DFT results

Crystal; Space group; Case; Theory; Remark; Result
Fe5Co24; I-43m; -; r²SCAN; -; "modulus of rigidity 71 GPa; Young modulus 192 GPa"
monoclinic Cu2AgNaO4; C2/m, monoclinic; temperature: 300; Boltzmann equation in PET-MAD, on a structure that the potential relaxed and DFT didn't; -; "relative weight of the Wigner coherence term in κ_lat at 300 K (BTE with an ML interatomic potential) 3.00 %; proportion of heat-carrying phonon scattering due to 4-phonon interactions at 300 K (Peierls-Boltzmann equation, machine-learning force field) 14.0 %; thermal-conductivity-weighted median phonon mean free path at 300 K from the BTE with a machine-learning interatomic potential 13.6 nm; lattice thermal conductivity κ_a at 300 K (Boltzmann transport, ML potential) 2.54 W/m-K; lattice thermal conductivity along the b axis at 300 K from the Boltzmann transport equation with a machine-learning potential 25.81 W/m-K; lattice thermal conductivity κ_L in the c direction at 300 K from the phonon BTE with a machine learning interatomic potential 2.81 W/m-K"
tetragonal Ga5LuNd2O12; I41/acd, tetragonal; -; r²SCAN; 4f moments left out; magnetic moment per atom 0.00 μB/atom
cubic MnMg6S8; Fm-3m, cubic; -; r²SCAN; -; "modulus of rigidity 48 GPa; Young modulus 117 GPa"
trigonal Ga8Ge2As8H9Cl8F; P3m1, trigonal; -; r²SCAN; -; calculated Kane energy at the minimum direct band gap 4.06 eV
tetragonal PbZnP8; P4/nmm, tetragonal; temperature: 600, bands: hse06, carriers: holes, doping: 19; perturbation theory (r2SCAN); -; high-frequency dielectric constant used as input to AMSET 14.6
FeGa; P4/mmm; -; r²SCAN; -; magnetic moment per atom 0.00 μB/atom
orthorhombic VBeYO4; Pnma, orthorhombic; -; r²SCAN; -; magnetic moment per atom 0.00 μB/atom
monoclinic SnMnCu2O4; P2/m, monoclinic; -; r2SCAN+U; -; volume 13.0 Å^3/atom
orthorhombic Al2Zn2PrLi; Cmmm, orthorhombic; -; r²SCAN; 4f moments left out; magnetic moment per atom 0.00 μB/atom
hexagonal Rh2Al4O9; P63/mmc, hexagonal; -; HSE06; -; magnetic moment per atom 0.00 μB/atom
tetragonal ordered Ta0.5Nb0.5Zn2Ga(111) surface; P4/mmm, tetragonal; -; r²SCAN; -; surface energy per unit area 1.84 J/m²